Simulation summary

At the PBE0-D3(BJ)/SMD//B3LYP-D4 level, the aqueous cleavage of the Si-Ge bond of Si(GeH3)3-GeH3 (a cluster model of SiGe) by water (helped by H3PO4) (3 further explicit waters, etchant at 1 mol/L, direct path with no adduct) (remark: this method missed its lab check; rough, as its top isn't a saddle; ωB97M-V's barriers for Ge and SiGe are far above those from measured etch rates) shows a Gibbs energy barrier at 25 °C (largest rise from the reactants or any minimum reached first) of 147.7 kJ/mol and a log10 of the Eyring rate per bond in s⁻¹ (25 °C, 1 mol/L of etchant) of -13.1.
At the LC-ωPBE-D3(BJ)/SMD//B3LYP-D4 level, hydrolytic cleavage of the Ge–O bond in a Ge(OH)₃-OSiH₃ cluster representing the oxide of SiGe in water (2 further explicit waters, in pure water, associative path) (remark: this method missed its lab check) shows a Gibbs energy barrier at 25 °C (largest rise from the reactants or any minimum reached first) of 64.5 kJ/mol and a log10 of the Eyring rate per bond in s⁻¹ (25 °C, in pure water) of 1.5.
According to r²SCAN-D4/SMD//B3LYP-D4, the aqueous cleavage of the Si-O bond of SiF2-O in the ring SiF2O(SiH2O) (a cluster model of strained SiO2) by HF with H3O⁺ (3 further explicit waters, etchant at 1 mol/L, its parts already together, an alternative to the lowest path found, associative path) (remark: this method missed its lab check; rough, as a constrained structure stands in for a saddle) has a Gibbs energy barrier at 25 °C (largest rise from the reactants or any minimum reached first) of 33.7 kJ/mol.
At the LC-ωPBE-D3(BJ)/SMD//B3LYP-D4 level, NH₂O⁻-induced splitting of GeH(SiH₃)₂-SiH₃ (SiGe model cluster) at its Ge–Si bond under aqueous conditions (3 further explicit waters, etchant at 1 mol/L, an alternative to the lowest path found, direct path with no adduct) (remark: this method missed its lab check; ωB97M-V's barriers for Ge and SiGe are far above those from measured etch rates) shows a Gibbs energy barrier at 25 °C (largest rise from the reactants or any minimum reached first) of 147.6 kJ/mol.
At the r²SCAN-D4/SMD//B3LYP-D4 level, the Ge-Ge bond oxidation of GeH(OH)₂-GeH₃ (germanium cluster model) by H₂O₂ with F⁻ in aqueous solution (3 further explicit waters, etchant at 1 mol/L, its parts already together, multistep oxidation) (remark: this method missed its lab check; ωB97M-V's barriers for Ge and SiGe are far above those from measured etch rates) shows a Gibbs energy barrier at 25 °C (largest rise from the reactants or any minimum reached first) of 75.4 kJ/mol and a log10 of the Eyring rate per bond in s⁻¹ (25 °C, 1 mol/L of preassociated etchant) of -0.4.
At the ωB97M-V/C-PCM//B3LYP-D4 level, the aqueous cleavage of the Si-Ge bond of Si(OH)-Ge at a corner of a ten-atom cage cut from silicon and capped with H, as on a (111) face, with Si elsewhere (a cluster model of SiGe) by HF (3 further explicit waters, etchant at 1 mol/L, associative path) (remark: this method missed its lab check; rough, as its top isn't a saddle; ωB97M-V's barriers for Ge and SiGe are far above those from measured etch rates) shows a Gibbs energy barrier at 25 °C (largest rise from the reactants or any minimum reached first) of 74.9 kJ/mol and a log10 of the Eyring rate per bond in s⁻¹ (25 °C, 1 mol/L of etchant) of -0.3.
At the ωB97M-V/SMD//B3LYP-D4 level, HF₂⁻-mediated scission of the Sn–O bond of Sn(OH)₃–OGa(OH)₂(H₂O) in water (cluster model for In/Ga/Zn/Sn oxides like IGZO and ITO) (3 further explicit waters, etchant at 1 mol/L, a path on which the metal first binds the new group) (remark: this method missed its lab check; the metal has fewer neighbors than in many solids, so may react far more easily than its film; the metal may hold too few waters; ωB97M-V's barriers on metals are below measured ones; forms with a further bridge, which can be much lower, were left out) shows a Gibbs energy barrier at 25 °C (largest rise from the reactants or any minimum reached first) of 38.4 kJ/mol and a log10 of the Eyring rate per bond in s⁻¹ (25 °C, 1 mol/L of etchant) of 6.1.
According to r²SCAN-D4/SMD//B3LYP-D4, the breaking of the Si-N bond by HF₂⁻(aq) in SiN_x modeled as the cluster Si(OH)₃-NH₂ (no further explicit waters, etchant at 1 mol/L, associative path) (remark: this method missed its lab check; with so few waters the barrier may be far off; ωB97M-V's Si-N barriers are far below those from measured etch rates) has a Gibbs energy barrier at 25 °C (largest rise from the reactants or any minimum reached first) of 57.3 kJ/mol and a log10 of the Eyring rate per bond in s⁻¹ (25 °C, 1 mol/L of etchant) of 2.8.
According to PBE0-D3(BJ)/SMD//B3LYP-D4, Si–O bond cleavage in Si(OH)₃-OSi(OH)₂F (a cluster model of SiO₂) by H₃PO₄ in aqueous solution (3 further explicit waters, etchant at 1 mol/L, associative path) (remark: this method missed its lab check) has a Gibbs energy barrier at 25 °C (largest rise from the reactants or any minimum reached first) of 70.0 kJ/mol and a log10 of the Eyring rate per bond in s⁻¹ (25 °C, 1 mol/L of etchant) of 0.5.
According to ωB97M-V/C-PCM//B3LYP-D4, the aqueous cleavage of the B-O bond of B(OH)F-OSi(OH)3 (a cluster model of borosilicate glass) by HO2⁻ (keeping its O-O bond) (3 further explicit waters, etchant at 1 mol/L, associative path) (remark: this method missed its lab check) has a Gibbs energy barrier at 25 °C (largest rise from the reactants or any minimum reached first) of 84.9 kJ/mol and a log10 of the Eyring rate per bond in s⁻¹ (25 °C, 1 mol/L of etchant) of -2.1.
According to PBE0-D3(BJ)/SMD//B3LYP-D4, W-O bond breaking by F⁻(aq) in WO₃ modeled as a WO₂(OH)-OWO₂OH cluster (no further explicit waters, etchant at 1 mol/L, a path on which the metal first binds the new group) (remark: this method missed its lab check; the metal has fewer neighbors than in many solids, so may react far more easily than its film; the metal may hold too few waters; with so few waters the barrier may be far off; ωB97M-V's barriers on metals are below measured ones; forms with a further bridge, which can be much lower, were left out) has a Gibbs energy barrier at 25 °C (largest rise from the reactants or any minimum reached first) of 26.0 kJ/mol and a log10 of the Eyring rate per bond in s⁻¹ (25 °C, 1 mol/L of etchant) of 8.2.
According to r²SCAN-D4/SMD//B3LYP-D4, the aqueous cleavage of the Si-N bond of Si(NH2)2(OH)-NH2 (a cluster model of silicon nitride) by H2F3⁻ (3 further explicit waters, etchant at 1 mol/L, a second alternative to the lowest path found, associative path) (remark: this method missed its lab check; ωB97M-V's Si-N barriers are far below those from measured etch rates) has a Gibbs energy barrier at 25 °C (largest rise from the reactants or any minimum reached first) of 33.5 kJ/mol.
According to ωB97M-V/SMD//B3LYP-D4, HF₂⁻-induced splitting of WO₂(OH)-OWO₂OH (WO₃ model cluster) at its W–O bond under aqueous conditions (2 further explicit waters, etchant at 1 mol/L, a path on which the metal first binds the new group) (remark: this method missed its lab check; rough, as its top isn't a saddle; the metal has fewer neighbors than in many solids, so may react far more easily than its film; the metal may hold too few waters; ωB97M-V's barriers on metals are below measured ones; forms with a further bridge, which can be much lower, were left out) has a Gibbs energy barrier at 25 °C (largest rise from the reactants or any minimum reached first) of 38.2 kJ/mol and a log10 of the Eyring rate per bond in s⁻¹ (25 °C, 1 mol/L of etchant) of 6.1.
At the ωB97M-V/C-PCM//B3LYP-D4 level, HF₂⁻-induced splitting of HfF₃-OHf(OH)₃ (HfO₂ model cluster) at its Hf–O bond under aqueous conditions (3 further explicit waters, etchant at 1 mol/L, a path on which the metal first binds the new group) (remark: this method missed its lab check; the metal has fewer neighbors than in many solids, so may react far more easily than its film; the metal may hold too few waters; ωB97M-V's barriers on metals are below measured ones; forms with a further bridge, which can be much lower, were left out) shows a Gibbs energy barrier at 25 °C (largest rise from the reactants or any minimum reached first) of 57.1 kJ/mol and a log10 of the Eyring rate per bond in s⁻¹ (25 °C, 1 mol/L of etchant) of 2.8.
At the ωB97M-V/C-PCM//B3LYP-D4 level, the aqueous cleavage of the Si-O bond of SiF3-OSi(OH)3 (a cluster model of SiO2) by F⁻ (2 further explicit waters, etchant at 1 mol/L, associative path) (remark: this method missed its lab check) shows a Gibbs energy barrier at 25 °C (largest rise from the reactants or any minimum reached first) of 48.7 kJ/mol and a log10 of the Eyring rate per bond in s⁻¹ (25 °C, 1 mol/L of etchant) of 4.3.
According to ωB97M-V/C-PCM//B3LYP-D4, the aqueous cleavage of the Ti-N bond of Ti(OH)3-NHTi(OH)3 (a cluster model of the oxidised surface of a nitride of Ti) by acetic acid (3 further explicit waters, etchant at 1 mol/L, a path on which the metal first binds the new group) (remark: this method missed its lab check; the metal has fewer neighbors than in many solids, so may react far more easily than its film; the metal may hold too few waters; ωB97M-V's barriers on metals are below measured ones; forms with a further bridge, which can be much lower, were left out) has a Gibbs energy barrier at 25 °C (largest rise from the reactants or any minimum reached first) of 27.4 kJ/mol and a log10 of the Eyring rate per bond in s⁻¹ (25 °C, 1 mol/L of etchant) of 8.0.
At the PBE0-D3(BJ)/SMD//B3LYP-D4 level, the aqueous cleavage of the Al-O bond of Al(OH)2(H2O)-OSi(OH)3 (a cluster model of a silicate of Al) by acetic acid (3 further explicit waters, etchant at 1 mol/L, an alternative to the lowest path found, a path on which the metal first binds the new group) (remark: this method missed its lab check; the metal has fewer neighbors than in many solids, so may react far more easily than its film; the metal may hold too few waters; ωB97M-V's barriers on metals are below measured ones; forms with a further bridge, which can be much lower, were left out) shows a Gibbs energy barrier at 25 °C (largest rise from the reactants or any minimum reached first) of 50.6 kJ/mol.
According to r²SCAN-D4/SMD//B3LYP-D4, aqueous HF₂⁻ attack on the Si-H bond of the silicon native oxide model cluster Si(OSiH₃)₂(SiH₃)-H in the presence of NH₄⁺ (3 further explicit waters, etchant at 1 mol/L, its parts already together, associative path) (remark: this method missed its lab check) has a Gibbs energy barrier at 25 °C (largest rise from the reactants or any minimum reached first) of 47.2 kJ/mol and a log10 of the Eyring rate per bond in s⁻¹ (25 °C, 1 mol/L of preassociated etchant) of 4.5.
At the LC-ωPBE-D3(BJ)/SMD//B3LYP-D4 level, Ti–O bond cleavage in Ti(OH)₃-OTi(OH)₃ (a cluster model of TiO₂) by H₃PO₄ in aqueous solution (no further explicit waters, etchant at 1 mol/L, an alternative to the lowest path found, a path on which the metal first binds the new group) (remark: this method missed its lab check; the metal has fewer neighbors than in many solids, so may react far more easily than its film; the metal may hold too few waters; ωB97M-V's barriers on metals are below measured ones; forms with a further bridge, which can be much lower, were left out) shows a Gibbs energy barrier at 25 °C (largest rise from the reactants or any minimum reached first) of 54.1 kJ/mol.
At the ωB97M-V/SMD//B3LYP-D4 level, water attack on cluster-modeled SiO₂ (Si(OSiH₃)₂(OH)-OH) with Si-O bond rupture in aqueous solution (3 further explicit waters, in pure water, an alternative to the lowest path found, associative path) (remark: this method missed its lab check) shows a Gibbs energy barrier at 25 °C (largest rise from the reactants or any minimum reached first) of 89.9 kJ/mol.
According to LC-ωPBE-D3(BJ)/SMD//B3LYP-D4, the Si(SiH₃)₂F-SiH₃ + ClO⁻ reaction in water (Si–Si bond oxidation, silicon cluster model) (3 further explicit waters, etchant at 1 mol/L, an alternative to the lowest path found, multistep oxidation) (remark: this method missed its lab check; rough, as a constrained structure stands in for a saddle; only the oxidant's O transfer was searched, and its Cl transfer may be much faster) has a Gibbs energy barrier at 25 °C (largest rise from the reactants or any minimum reached first) of 56.3 kJ/mol.
According to LC-ωPBE-D3(BJ)/SMD//B3LYP-D4, H₃PO₄-promoted aqueous hydrolysis of the Si–H bond in a Si(SiH₃)₂(OH)-H cluster representing silicon (3 further explicit waters, etchant at 1 mol/L, associative path) (remark: this method missed its lab check) has a Gibbs energy barrier at 25 °C (largest rise from the reactants or any minimum reached first) of 106.1 kJ/mol and a log10 of the Eyring rate per bond in s⁻¹ (25 °C, 1 mol/L of etchant) of -5.8.
According to ωB97M-V/C-PCM//B3LYP-D4, aqueous-phase HF₂⁻ attack cleaving the B–O linkage of a B(OH)₂-OSi(OH)₃ cluster representing borosilicate glass (1 further explicit water, etchant at 1 mol/L, associative path) (remark: this method missed its lab check; with so few waters the barrier may be far off) has a Gibbs energy barrier at 25 °C (largest rise from the reactants or any minimum reached first) of 47.3 kJ/mol and a log10 of the Eyring rate per bond in s⁻¹ (25 °C, 1 mol/L of etchant) of 4.5.
At the r²SCAN-D4/SMD//B3LYP-D4 level, the aqueous cleavage of the Si-N bond of Si(NHSiH3)2(NH2)-NHSiH3 (a cluster model of silicon nitride) by H3PO4 with H3O⁺ (3 further explicit waters, etchant at 1 mol/L, its parts already together, associative path) (remark: this method missed its lab check; ωB97M-V's Si-N barriers are far below those from measured etch rates) shows a Gibbs energy barrier at 25 °C (largest rise from the reactants or any minimum reached first) of 40.4 kJ/mol and a log10 of the Eyring rate per bond in s⁻¹ (25 °C, 1 mol/L of preassociated etchant) of 5.7.
According to ωB97M-V/C-PCM//B3LYP-D4, aqueous-phase scission of the Si-N linkage of the cluster SiF₃-N(SiH₃)₂ (model for Si3N4) by H₂O₂, keeping the O-O bond of H₂O₂ unbroken (3 further explicit waters, etchant at 1 mol/L, a second alternative to the lowest path found, associative path) (remark: this method missed its lab check; ωB97M-V's Si-N barriers are far below those from measured etch rates) has a Gibbs energy barrier at 25 °C (largest rise from the reactants or any minimum reached first) of 65.8 kJ/mol.
At the PBE0-D3(BJ)/SMD//B3LYP-D4 level, cleavage of the Si–C bond in Si(OSiH₃)₂(OH)-CH₃, a molecular model of low-k organosilicate glass, by the NH₂O⁻ ion in water (3 further explicit waters, etchant at 1 mol/L, associative path) (remark: this method missed its lab check; B3LYP-D4 and ωB97M-V disagree, so the saddle may be misplaced) shows a Gibbs energy barrier at 25 °C (largest rise from the reactants or any minimum reached first) of 151.8 kJ/mol and a log10 of the Eyring rate per bond in s⁻¹ (25 °C, 1 mol/L of etchant) of -13.8.
According to ωB97M-V/C-PCM//B3LYP-D4, the aqueous cleavage of the Si-Sb bond of SiH2(OH)-SbH2 (a cluster model of antimony-doped silicon) by water (helped by H3PO4) (3 further explicit waters, etchant at 1 mol/L, direct path with no adduct) (remark: this method missed its lab check) has a Gibbs energy barrier at 25 °C (largest rise from the reactants or any minimum reached first) of 75.1 kJ/mol and a log10 of the Eyring rate per bond in s⁻¹ (25 °C, 1 mol/L of etchant) of -0.4.
At the LC-ωPBE-D3(BJ)/SMD//B3LYP-D4 level, aqueous Ge–Ge hydrolysis of the germanium model cluster GeH₂(GeH₃)–GeH₃ (2 further explicit waters, in pure water, direct path with no adduct) (remark: this method missed its lab check; ωB97M-V's barriers for Ge and SiGe are far above those from measured etch rates) shows a Gibbs energy barrier at 25 °C (largest rise from the reactants or any minimum reached first) of 191.8 kJ/mol and a log10 of the Eyring rate per bond in s⁻¹ (25 °C, in pure water) of -20.8.
According to ωB97M-V/C-PCM//B3LYP-D4, the aqueous cleavage of the Al-N bond of AlCl2(H2O)-NH2 (a cluster model of AlN) by H3PO4 (3 further explicit waters, etchant at 1 mol/L, a path on which the metal first binds the new group) (remark: this method missed its lab check; the metal has fewer neighbors than in many solids, so may react far more easily than its film; the metal may hold too few waters; ωB97M-V's barriers on metals are below measured ones) has a Gibbs energy barrier at 25 °C (largest rise from the reactants or any minimum reached first) of 65.3 kJ/mol and a log10 of the Eyring rate per bond in s⁻¹ (25 °C, 1 mol/L of etchant) of 1.3.
According to ωB97M-V/SMD//B3LYP-D4, the aqueous oxidation of the In-Sb bond of In(OH)2(H2O)-SbH2 (a cluster model of InSb) by H2O2 (3 further explicit waters, etchant at 1 mol/L, multistep oxidation) (remark: this method missed its lab check; probably too high, as this functional overestimates saddles with a long O-O bond; the metal has fewer neighbors than in many solids, so may react far more easily than its film; the metal may hold too few waters; ωB97M-V's barriers on metals are below measured ones) has a Gibbs energy barrier at 25 °C (largest rise from the reactants or any minimum reached first) of 106.3 kJ/mol and a log10 of the Eyring rate per bond in s⁻¹ (25 °C, 1 mol/L of etchant) of -5.8.
At the r²SCAN-D4/SMD//B3LYP-D4 level, the Si-O bond cleavage of cluster Si(CF₃)(OH)₂-OSiH₃ (modelling a low-k film or a silane monolayer) by aqueous HF (3 further explicit waters, etchant at 1 mol/L, an alternative to the lowest path found, associative path) (remark: this method missed its lab check) shows a Gibbs energy barrier at 25 °C (largest rise from the reactants or any minimum reached first) of 29.2 kJ/mol.
At the LC-ωPBE-D3(BJ)/SMD//B3LYP-D4 level, the aqueous cleavage of the Ti-O bond of TiF3-OTi(OH)3 (a cluster model of TiO2) by OH⁻ (3 further explicit waters, etchant at 1 mol/L, hydrolysis) (remark: this method missed its lab check; rough, as its top isn't a saddle; the metal has fewer neighbors than in many solids, so may react far more easily than its film; the metal may hold too few waters; ωB97M-V's barriers on metals are below measured ones; forms with a further bridge, which can be much lower, were left out) shows a Gibbs energy barrier at 25 °C (largest rise from the reactants or any minimum reached first) of 28.7 kJ/mol and a log10 of the Eyring rate per bond in s⁻¹ (25 °C, 1 mol/L of etchant) of 7.8.